Computed values

crystal	space group	case	functional	result	expt.
Au₂CuGe₃	P-3m1	ε_biax = -0.75% in the (0001) plane	DFT-PBE	unit-cell parameter a 3.973 angstrom; lattice parameter c 16.30 angstrom; D_calc 10.06 g/cc; average nearest-neighbor distance 2.615 angstrom; shortest Ge–neighbor distance in the first coordination shell 2.561 angstrom; maximum distance from Ge to its first-shell neighbors 2.732 angstrom	-
ZrHfGeN	R3m	+3% uniaxial strain along [0001]	DFT-PBEsol	unit-cell parameter a 3.206 angstrom; lattice parameter c 20.78 angstrom; D_calc 9.594 g/cc; average nearest-neighbor distance 2.384 angstrom; shortest N–neighbor distance in the first coordination shell 2.197 angstrom; maximum distance from N to its first-shell neighbors 2.274 angstrom	-
ordered GeS₀.₄Se₀.₆	C2/m	P = 0.5 GPa	DFT-r2SCAN	unit-cell parameter a 12.93 angstrom; b 3.902 angstrom; lattice parameter c 9.540 angstrom; D_calc 5.265 g/cc; average nearest-neighbor distance 2.718 angstrom; shortest S–neighbor distance in the first coordination shell 2.690 angstrom	-
In₆P₅Sb	Cm	-1% uniaxial strain parallel to [100]	DFT-PBEsol	unit-cell parameter a 18.25 angstrom; b 4.241 angstrom; lattice parameter c 8.508 angstrom; D_calc 5.003 g/cc; average nearest-neighbor distance 2.562 angstrom; shortest P–neighbor distance in the first coordination shell 2.533 angstrom	-
Ca₃O₆W	R-3	ε_biax = -2% in the (0001) plane	DFT-r2SCAN	unit-cell parameter a 9.202 angstrom; lattice parameter c 11.24 angstrom; D_calc 4.838 g/cc; average nearest-neighbor distance 2.033 angstrom; shortest W–neighbor distance in the first coordination shell 1.927 angstrom; maximum distance from W to its first-shell neighbors 1.936 angstrom	-
SrCaTiO4	I4mm	-3% biaxial strain in the (001) plane	DFT-PBE	unit-cell parameter a 3.771 angstrom; lattice parameter c 12.60 angstrom; D_calc 4.441 g/cc; average nearest-neighbor distance 2.074 angstrom; shortest Sr–neighbor distance in the first coordination shell 2.419 angstrom; maximum distance from Sr to its first-shell neighbors 2.679 angstrom	-
NbP	I4₁md	-	DFT-r2SCAN	unit-cell parameter a 3.339 angstrom; lattice parameter c 11.46 angstrom; D_calc 6.440 g/cc; average nearest-neighbor distance 2.540 angstrom	a = 3.34, c = 11.408 Å (β), density 6.5 g/cm³ (tetragonal, 298 K)
ordered AlP₀.₅As₀.₅	P-4m2	ε_biax = -1.2% in the (001) plane	DFT-PBE	unit-cell parameter a 3.925 angstrom; lattice parameter c 5.680 angstrom; D_calc 3.034 g/cc; average nearest-neighbor distance 2.408 angstrom; shortest As–neighbor distance in the first coordination shell 2.453 angstrom; maximum distance from As to its first-shell neighbors 2.453 angstrom	-
wurtzite CuCl	P63mc	-	DFT-PBE	unit-cell parameter a 3.814 angstrom; lattice parameter c 6.319 angstrom; D_calc 4.130 g/cc; average nearest-neighbor distance 2.330 angstrom	a = 3.91, c = 6.42 Å (wurtzite, 298 K); CuCl (nantokite, F-43m): density 4.136 g/cm³ (synthetic)
Co₅MnNi₄	P3m1	-	DFT-PBEsol	unit-cell parameter a 2.451 angstrom; lattice parameter c 19.86 angstrom; D_calc 9.396 g/cc; average nearest-neighbor distance 2.423 angstrom; shortest Co–neighbor distance in the first coordination shell 2.369 angstrom; maximum distance from Co to its first-shell neighbors 2.462 angstrom	-
YRu2P2	I4/mmm	+1% uniaxial strain along [001]	DFT-r2SCAN	unit-cell parameter a 4.024 angstrom; lattice parameter c 9.666 angstrom; D_calc 7.488 g/cc; average nearest-neighbor distance 2.490 angstrom; shortest Ru–neighbor distance in the first coordination shell 2.338 angstrom; maximum distance from Ru to its first-shell neighbors 2.338 angstrom	-
Br₆CdNi₂	-	atomically thin sheet, in-plane uniaxial ε = +1%, ⊥ shortest lattice translation	DFT-PBEsol	unit-cell parameter a 3.692 angstrom; b 19.71 angstrom; average nearest-neighbor distance 2.537 angstrom; distance between the outermost atomic planes 3.044 angstrom; shortest Br–neighbor distance in the first coordination shell 2.495 angstrom; maximum distance from Br to its first-shell neighbors 2.776 angstrom	-
L10 FePd	P4/mmm	-	DFT-PBE	unit-cell parameter a 2.709 angstrom; lattice parameter c 3.772 angstrom; D_calc 9.737 g/cc; average nearest-neighbor distance 2.688 angstrom	a = 2.73, c = 3.73 Å (L1_0, small primitive tetragonal cell)
Cd₄HgMg₃Se₈	Pm	-	DFT (LDA)	unit-cell parameter a 7.285 angstrom; b 4.229 angstrom; lattice parameter c 13.74 angstrom; D_calc 5.314 g/cc; average nearest-neighbor distance 2.565 angstrom; β (conventional cell) 90.02 degrees	-
B₁₂BeC₂	R-3m	-	DFT-PBEsol	unit-cell parameter a 5.583 angstrom; lattice parameter c 12.32 angstrom; D_calc 2.439 g/cc; average nearest-neighbor distance 1.633 angstrom	-
Zr2Ti3N5	R-3m	+2% uniaxial strain along [1-100]	DFT-PBE	unit-cell parameter a 3.158 angstrom; lattice parameter c 37.73 angstrom; D_calc 6.129 g/cc; average nearest-neighbor distance 2.179 angstrom; shortest Zr–neighbor distance in the first coordination shell 2.257 angstrom; maximum distance from Zr to its first-shell neighbors 2.275 angstrom	-